First-principles data

1. gas-phase ligand exchange MoOCl3 + Al(N(CH3)2)3 → MoO(N(CH3)2)Cl2 + Al(N(CH3)2)2Cl: ωB97X-D3(BJ) Mo-N distance (new bond in the first product) 1.88 Å, Mo-N Mayer bond order (new bond in the first product) 1.13, Hirshfeld charge on the Mo in the first product 0.73 e, Al-Cl distance (new bond in the second product) 2.10 Å, Al-Cl Mayer bond order (new bond in the second product) 1.13, Hirshfeld charge on the Al in the second product 0.57 e
2. intermediate of the gas-phase ligand exchange Mo(N(CH3)2)4 + AlH3 → MoH(N(CH3)2)3 + AlH2(N(CH3)2), S = 0, new bonds formed and old bonds not yet broken: ωB97X-V Mo-N distance (bond that the reaction breaks) 2.13 Å, Mo-N Mayer bond order (bond that the reaction breaks) 0.56, Al-H distance (bond that the reaction breaks) 1.65 Å, Al-H Mayer bond order (bond that the reaction breaks) 0.61, Mo-H distance (bond that the reaction forms) 1.96 Å, Mo-H Mayer bond order (bond that the reaction forms) 0.30